First-principles data

hydroxylated α-cristobalite SiO2(101) (single silanols, 4.9 OH/nm²), band of the bend of CH bonded to two C and Ru (mixed with the C-C stretch of CH bonded to two C and Ru; the 3rd highest in wavenumber of 5 such; 2 modes per cell) at the reacting site before the step O-Ru(C5H5)* + HCOOH → O-Ru(O2CH)* + CpH (earlier: RuCp2 binds at O-H and loses Cp as CpH), 1.6 nm² cell by PBEsol (remark: not checked against measurements; rough, from few k-points) -> IR band intensity per simulation cell (sum over both field directions parallel to the surface) 0.6 km/mol